Computed values

SevenNet-l3i5 (machine-learned potential) gives HfO4Sn (R-3m, #166) (at 8 GPa) a relative enthalpy ΔH vs. the I41/a polymorph of 72.35 meV per atom.